Q: What does DFT-PBEsol give for RuAl (Pm-3m) (using the HfRu cell parameters)?
A: The nearest-neighbor distance averaged over all atoms is 2.780 Å and the average distance from the Al site to its 8 nearest neighbors is 2.780 Å.

Task: estimate the DFT-PBEsol result for Al8Ru4Y (I4/mmm) (using the YFe4Al8 cell parameters).
Answer: nearest-neighbor distance averaged over all atoms 2.576 Å and average distance from the Ru site to its 10 nearest neighbors 2.552 Å

Task: estimate the DFT-PBE result for a 2D form of ordered HfS0.5Se1.5 (+6% equibiaxial in-plane strain).
Answer: nearest-neighbor distance averaged over all atoms 2.679 Å, thickness between the outermost atoms 3.052 Å, minimum first-shell distance around S 2.603 Å and maximum distance from S to its first-shell neighbors 2.606 Å

Task: estimate the rev-vdW-DF2 result for PdBrCl (Cc) (uniaxial strain ∥ [100]: +2%, transverse dimensions constant).
Answer: nearest-neighbor distance averaged over all atoms 2.375 Å, minimum first-shell distance around Pd 2.341 Å and maximum distance from Pd to its first-shell neighbors 2.443 Å

Task: estimate the DFT-PBE result for Zr3GeO8 (Immm) (using the Sn3GeO8 cell parameters).
Answer: nearest-neighbor distance averaged over all atoms 1.981 Å and average distance from the Zr site to its 6 nearest neighbors 2.092 Å

Task: estimate the DFT-PBEsol result for ordered Ba0.5Sr0.5TiO3 (Cm) (+2% (001) biaxial strain, out-of-plane dimension fixed).
Answer: nearest-neighbor distance averaged over all atoms 2.042 Å, minimum first-shell distance around Sr 2.630 Å and maximum distance from Sr to its first-shell neighbors 3.060 Å

Q: What does DFT-PBEsol give for Al2ZnO4 (Fd-3m) (using the ZnGa2O4 cell parameters)?
A: The nearest-neighbor distance averaged over all atoms is 1.976 Å and the average distance from the Al site to its 6 nearest neighbors is 1.969 Å.

Q: What does DFT-PBE give for Rh2MnO4 (Fd-3m) (shear strain of +6.75% between the [001] and [110] directions)?
A: The nearest-neighbor distance averaged over all atoms is 2.050 Å, the minimum first-shell distance around O is 2.033 Å and the maximum distance from O to its first-shell neighbors is 2.080 Å.

Q: What does DFT-PBEsol give for Sn4Cu (Ccce) (+3% (010) biaxial strain, out-of-plane dimension fixed) (remark: doubtful: the k-mesh, or the interpolation on it, may be too coarse)?
A: The nearest-neighbor distance averaged over all atoms is 2.803 Å, the minimum first-shell distance around Cu is 2.803 Å and the maximum distance from Cu to its first-shell neighbors is 2.817 Å.

Task: estimate the DFT-PBEsol result for BaSrHf2O6 (R3m) (on the lattice of BaSrTi2O6).
Answer: nearest-neighbor distance averaged over all atoms 2.133 Å and average distance from the Hf site to its 6 nearest neighbors 1.971 Å

Task: estimate the DFT (LDA) result for a sheet of VWMoS6.
Answer: nearest-neighbor distance averaged over all atoms 2.346 Å, thickness between the outermost atoms 3.108 Å, lattice parameter a 3.122 Å, b 16.26 Å and average distance from the V site to its 6 nearest neighbors 2.323 Å

Q: What does DFT-PBEsol give for MoZrCaSrO6 (Pmmm) (using the SrCaZrMnO6 cell parameters)?
A: The nearest-neighbor distance averaged over all atoms is 2.105 Å and the average distance from the Mo site to its 6 nearest neighbors is 1.940 Å.

Task: estimate the DFT-PBE result for ordered InSb0.75P0.25 (P-43m) (using the In4Sb3As cell parameters).
Answer: nearest-neighbor distance averaged over all atoms 2.753 Å and average distance from the P site to its 4 nearest neighbors 2.678 Å

Q: What does DFT-PBEsol give for TiSiC2 (P3m1) (+3% (0001) biaxial strain, out-of-plane dimension fixed)?
A: The nearest-neighbor distance averaged over all atoms is 1.962 Å, the minimum first-shell distance around C is 1.874 Å and the maximum distance from C to its first-shell neighbors is 2.091 Å.

Task: estimate the DFT-PBEsol result for LiScZn4Ge4 (P4mm) (on the lattice of LiLaZn4Ge4).
Answer: nearest-neighbor distance averaged over all atoms 2.592 Å and average distance from the Sc site to its 16 nearest neighbors 3.281 Å

Task: estimate the DFT-PBEsol result for half-Heusler BiCuMg (+2.25% (110) biaxial strain, out-of-plane dimension fixed).
Answer: nearest-neighbor distance averaged over all atoms 2.771 Å, minimum first-shell distance around Bi 2.770 Å and maximum distance from Bi to its first-shell neighbors 2.799 Å

Q: What does DFT-PBE give for In3ScO6 (P-3m1) (uniaxial strain ∥ [11-20]: +1.6%, transverse dimensions constant)?
A: The nearest-neighbor distance averaged over all atoms is 2.150 Å, the minimum first-shell distance around O is 2.063 Å and the maximum distance from O to its first-shell neighbors is 2.300 Å.

Q: What does DFT-PBE give for hexagonal WC (P-6m2) (-3% (0001) biaxial strain, out-of-plane dimension fixed)?
A: The nearest-neighbor distance averaged over all atoms is 2.171 Å, the minimum first-shell distance around W is 2.171 Å and the maximum distance from W to its first-shell neighbors is 2.171 Å.

Task: estimate the DFT-PBEsol result for Al3ScZn2O8 (Cm) (using the Zn2GaAl3O8 cell parameters).
Answer: nearest-neighbor distance averaged over all atoms 1.882 Å and average distance from the Sc site to its 5 nearest neighbors 1.961 Å

Q: What does DFT-PBEsol give for NiCo2FeB2 (Cm) (+2% (010) biaxial strain, out-of-plane dimension fixed)?
A: The nearest-neighbor distance averaged over all atoms is 2.120 Å, the minimum first-shell distance around B is 2.082 Å and the maximum distance from B to its first-shell neighbors is 2.174 Å.

Q: What does DFT-PBE give for RbP2BiSe6 (P21) (using the KP2BiSe6 cell parameters)?
A: The nearest-neighbor distance averaged over all atoms is 2.395 Å and the average distance from the Rb site to its 8 nearest neighbors is 3.621 Å.

Q: What does DFT (r2SCAN) give for MoZrN2 (P3m1) (shear strain of +3.38% between the [0001] and [1-100] directions)?
A: The nearest-neighbor distance averaged over all atoms is 2.202 Å, the minimum first-shell distance around Mo is 2.175 Å and the maximum distance from Mo to its first-shell neighbors is 2.241 Å.

Task: estimate the rev-vdW-DF2 result for ordered NiCl1.5Br0.5 (C2/m) (+3% (001) biaxial strain, out-of-plane dimension fixed).
Answer: nearest-neighbor distance averaged over all atoms 2.440 Å, minimum first-shell distance around Ni 2.418 Å and maximum distance from Ni to its first-shell neighbors 2.536 Å

Q: What does DFT (LDA) give for ordered Ba0.5Ca0.5RuO3 (I-42m) (using the SrCaRu2O6 cell parameters)?
A: The nearest-neighbor distance averaged over all atoms is 2.037 Å and the average distance from the Ba site to its 4 nearest neighbors is 2.569 Å.